BiAg₂Ca₂Sb (space group Pmc2₁)
functional: r²SCAN
enthalpy of mixing ΔH_mix from the Pnma end members CaAgSb and CaAgBi: 1.820 meV atom⁻¹